Co$_{5}$Si$_{2}$ [C2/m, monoclinic] was studied in r2SCAN, where its MCIA on the silicon (111) substrate for mismatch up to 2% equals 116 Å² and its lattice mismatch strain with Si(111) at the best simple match equals 8.7 %.